At the PBEsol level, PdNi (R-3m, #166) shows an electronic density of states near the Fermi level (within about 0.2 eV) of 1.598 states/eV per atom, a mean magnitude of the group velocity on the Fermi surface of 2.932 10⁵ m/s, a spin polarization near E_F of -76.60 % and a maximum atom-resolved spin moment of 0.797 μ_B.
At the PBE level, RhCoAs (Pnma, #62) (+1.2% uniaxial strain parallel to [010]) shows an electronic density of states near the Fermi level (within about 0.4 eV) of 0.833 states/eV per atom, a spin polarization near E_F of -23.64 %, a maximum atom-resolved spin moment of 0.382 μ_B, an E(ε) − E(0) of 0.964 meV per atom and a uniaxial stress σ (positive in tension) of 2.038 GPa.